- Zr2PdZn6 in P-3m1: r2SCAN meta-GGA absolute value of the nuclear quadrupole coupling constant of palladium 37.6 MHz, highest zero-field quadrupole resonance frequency of the Pd nuclei 11.3 MHz, EFG Vzz (Zn) -1.68 ×10²¹ V/m², EFG asymmetry parameter η at the Zn site 0.58, absolute value of the nuclear quadrupole coupling constant of zinc 4.95 MHz, highest zero-field quadrupole resonance frequency of the Zn nuclei 1.40 MHz
- Ti3Ir2Ga3 in P-62m: r2SCAN meta-GGA absolute value of the nuclear quadrupole coupling constant of gallium 26.9 MHz, highest zero-field quadrupole resonance frequency of the Ga nuclei 13.5 MHz
- BaSrGa2Al2 in P4mm, tetragonal: r2SCAN meta-GGA absolute value of the nuclear quadrupole coupling constant of strontium 23.8 MHz, highest zero-field quadrupole resonance frequency of the Sr nuclei 3.97 MHz, EFG Vzz (Al) -1.61 ×10²¹ V/m², EFG asymmetry parameter η at the Al site 0.24, absolute value of the nuclear quadrupole coupling constant of aluminum 5.72 MHz, highest zero-field quadrupole resonance frequency of the Al nuclei 1.70 MHz
- NpOCl2 in Immm, orthorhombic: r²SCAN+rVV10 absolute value of the nuclear quadrupole coupling constant of chlorine 12.5 MHz, highest zero-field quadrupole resonance frequency of the Cl nuclei 6.51 MHz
- PdSn6Bi2 in P-62m, hexagonal: r²SCAN+rVV10 absolute value of the nuclear quadrupole coupling constant of bismuth 279 MHz, highest zero-field quadrupole resonance frequency of the Bi nuclei 46.5 MHz
- K4HfSb2F14 in P-1: r2SCAN meta-GGA absolute value of the nuclear quadrupole coupling constant of antimony 445 MHz, highest zero-field quadrupole resonance frequency of the Sb nuclei 130 MHz
- RuOF in P2_1/c, monoclinic: r2SCAN meta-GGA absolute value of the nuclear quadrupole coupling constant of oxygen 4.19 MHz, highest zero-field quadrupole resonance frequency of the O nuclei 1.23 MHz, EFG Vzz (F) 11.2 ×10²¹ V/m², EFG asymmetry parameter η at the F site 0.98
- chromium aluminum carbide in R-3m, rhombohedral: r2SCAN meta-GGA absolute value of the nuclear quadrupole coupling constant of aluminum 14.5 MHz, highest zero-field quadrupole resonance frequency of the Al nuclei 4.36 MHz, EFG Vzz (C) 0.10 ×10²¹ V/m², EFG asymmetry parameter η at the C site 0.00
- Ni2PdSb6 in P-31m, trigonal: r2SCAN meta-GGA absolute value of the nuclear quadrupole coupling constant of palladium 53.8 MHz, highest zero-field quadrupole resonance frequency of the Pd nuclei 16.1 MHz, EFG Vzz (Sb) 12.6 ×10²¹ V/m², EFG asymmetry parameter η at the Sb site 0.58, absolute value of the nuclear quadrupole coupling constant of antimony 166 MHz, highest zero-field quadrupole resonance frequency of the Sb nuclei 47.0 MHz
- CuCrHfS4 in Imma, orthorhombic: r2SCAN meta-GGA absolute value of the nuclear quadrupole coupling constant of chromium 4.21 MHz, highest zero-field quadrupole resonance frequency of the Cr nuclei 2.28 MHz, EFG Vzz (Hf) 3.68 ×10²¹ V/m², EFG asymmetry parameter η at the Hf site 0.20, absolute value of the nuclear quadrupole coupling constant of hafnium 300 MHz, highest zero-field quadrupole resonance frequency of the Hf nuclei 64.0 MHz
- BaBi(SeO3)2Cl in Cmc2_1, orthorhombic: r2SCAN meta-GGA absolute value of the nuclear quadrupole coupling constant of bismuth 127 MHz, highest zero-field quadrupole resonance frequency of the Bi nuclei 20.4 MHz, EFG Vzz (Cl) 2.71 ×10²¹ V/m², EFG asymmetry parameter η at the Cl site 0.69, absolute value of the nuclear quadrupole coupling constant of chlorine 5.35 MHz, highest zero-field quadrupole resonance frequency of the Cl nuclei 2.88 MHz
- BaCr2P2 in I4/mmm, tetragonal: r2SCAN meta-GGA absolute value of the nuclear quadrupole coupling constant of chromium 9.92 MHz, highest zero-field quadrupole resonance frequency of the Cr nuclei 4.96 MHz, EFG Vzz (P) 1.98 ×10²¹ V/m², EFG asymmetry parameter η at the P site 0.00
- Cs2RbTiBr6 in Pmmn, orthorhombic: r²SCAN+U+rVV10 absolute value of the nuclear quadrupole coupling constant of rubidium 5.22 MHz, highest zero-field quadrupole resonance frequency of the Rb nuclei 2.74 MHz, EFG Vzz (Ti) 8.67 ×10²¹ V/m², EFG asymmetry parameter η at the Ti site 0.06, absolute value of the nuclear quadrupole coupling constant of titanium 51.8 MHz, highest zero-field quadrupole resonance frequency of the Ti nuclei 11.1 MHz
- KAuThTe3 in Cmcm, orthorhombic: r²SCAN+rVV10 absolute value of the nuclear quadrupole coupling constant of thorium 677 MHz, highest zero-field quadrupole resonance frequency of the Th nuclei 199 MHz
- Zr2GeAs3 in P-4m2, tetragonal: r2SCAN meta-GGA absolute value of the nuclear quadrupole coupling constant of germanium 97.0 MHz, highest zero-field quadrupole resonance frequency of the Ge nuclei 16.2 MHz
- delafossite-type copper tantalum nitride: r2SCAN meta-GGA absolute value of the nuclear quadrupole coupling constant of tantalum 1083 MHz, highest zero-field quadrupole resonance frequency of the Ta nuclei 232 MHz, EFG Vzz (N) 1.22 ×10²¹ V/m², EFG asymmetry parameter η at the N site 0.00, absolute value of the nuclear quadrupole coupling constant of nitrogen 0.601 MHz, highest zero-field quadrupole resonance frequency of the N nuclei 0.450 MHz
- Sc2Ga2Al in Fdd2: r2SCAN meta-GGA absolute value of the nuclear quadrupole coupling constant of gallium 23.5 MHz, highest zero-field quadrupole resonance frequency of the Ga nuclei 13.2 MHz, EFG Vzz (Al) 0.57 ×10²¹ V/m², EFG asymmetry parameter η at the Al site 0.86, absolute value of the nuclear quadrupole coupling constant of aluminum 2.02 MHz, highest zero-field quadrupole resonance frequency of the Al nuclei 0.545 MHz
- Y4Ni2Ge4Bi in C2/m, monoclinic: r2SCAN meta-GGA absolute value of the nuclear quadrupole coupling constant of bismuth 679 MHz, highest zero-field quadrupole resonance frequency of the Bi nuclei 111 MHz
- Cu2ZnZrS4 in I-42m, tetragonal: r2SCAN meta-GGA absolute value of the nuclear quadrupole coupling constant of zinc 0.325 MHz, highest zero-field quadrupole resonance frequency of the Zn nuclei 0.098 MHz, EFG Vzz (Zr) 2.89 ×10²¹ V/m², EFG asymmetry parameter η at the Zr site 0.00, absolute value of the nuclear quadrupole coupling constant of zirconium 12.3 MHz, highest zero-field quadrupole resonance frequency of the Zr nuclei 3.69 MHz
- LiMn(CO3)(SO4) in P21: r²SCAN+U absolute value of the nuclear quadrupole coupling constant of sulfur 4.38 MHz, highest zero-field quadrupole resonance frequency of the S nuclei 2.32 MHz
- ZrMn3B2 in P6/mmm, hexagonal: r2SCAN meta-GGA absolute value of the nuclear quadrupole coupling constant of manganese 58.9 MHz, highest zero-field quadrupole resonance frequency of the Mn nuclei 17.1 MHz, EFG Vzz (B) -0.75 ×10²¹ V/m², EFG asymmetry parameter η at the B site 0.00, absolute value of the nuclear quadrupole coupling constant of boron 0.734 MHz, highest zero-field quadrupole resonance frequency of the B nuclei 0.367 MHz
- CaZrSi2O7 in C2: r2SCAN meta-GGA absolute value of the nuclear quadrupole coupling constant of zirconium 26.7 MHz, highest zero-field quadrupole resonance frequency of the Zr nuclei 7.13 MHz, EFG Vzz (Si) 1.91 ×10²¹ V/m², EFG asymmetry parameter η at the Si site 0.77
- ScNiAlN in P4/nmm, tetragonal: r2SCAN meta-GGA absolute value of the nuclear quadrupole coupling constant of nickel 16.9 MHz, highest zero-field quadrupole resonance frequency of the Ni nuclei 8.45 MHz, EFG Vzz (Al) -3.60 ×10²¹ V/m², EFG asymmetry parameter η at the Al site 0.00, absolute value of the nuclear quadrupole coupling constant of aluminum 12.8 MHz, highest zero-field quadrupole resonance frequency of the Al nuclei 3.83 MHz
- Hf2Zr3Ni2 in C2/m, monoclinic: r2SCAN meta-GGA absolute value of the nuclear quadrupole coupling constant of nickel 22.6 MHz, highest zero-field quadrupole resonance frequency of the Ni nuclei 11.7 MHz
- YSn2Bi in P4/mmm, tetragonal: r²SCAN+rVV10 absolute value of the nuclear quadrupole coupling constant of bismuth 821 MHz, highest zero-field quadrupole resonance frequency of the Bi nuclei 137 MHz
- La4MgZn2 in R-3m, rhombohedral: r2SCAN meta-GGA absolute value of the nuclear quadrupole coupling constant of zinc 2.24 MHz, highest zero-field quadrupole resonance frequency of the Zn nuclei 0.671 MHz
- Ba2GeTe5 in Pnma, orthorhombic: r²SCAN+rVV10 absolute value of the nuclear quadrupole coupling constant of germanium 28.9 MHz, highest zero-field quadrupole resonance frequency of the Ge nuclei 4.76 MHz
- CaPt5As2 in Immm: r2SCAN meta-GGA absolute value of the nuclear quadrupole coupling constant of arsenic 82.1 MHz, highest zero-field quadrupole resonance frequency of the As nuclei 41.2 MHz
- Rb2SrZn2S4 in C2/m: r²SCAN+rVV10 absolute value of the nuclear quadrupole coupling constant of strontium 61.2 MHz, highest zero-field quadrupole resonance frequency of the Sr nuclei 10.2 MHz, EFG Vzz (Zn) -4.43 ×10²¹ V/m², EFG asymmetry parameter η at the Zn site 0.21, absolute value of the nuclear quadrupole coupling constant of zinc 13.1 MHz, highest zero-field quadrupole resonance frequency of the Zn nuclei 3.88 MHz
- NiInS2 in Cc, monoclinic: r2SCAN meta-GGA absolute value of the nuclear quadrupole coupling constant of indium 30.1 MHz, highest zero-field quadrupole resonance frequency of the In nuclei 4.63 MHz
- Rb3LiCu2F9 in P-3m1: r2SCAN meta-GGA absolute value of the nuclear quadrupole coupling constant of copper 71.4 MHz, highest zero-field quadrupole resonance frequency of the Cu nuclei 35.7 MHz
- Au2BiAs in R-3m: r2SCAN meta-GGA absolute value of the nuclear quadrupole coupling constant of arsenic 12.1 MHz, highest zero-field quadrupole resonance frequency of the As nuclei 6.05 MHz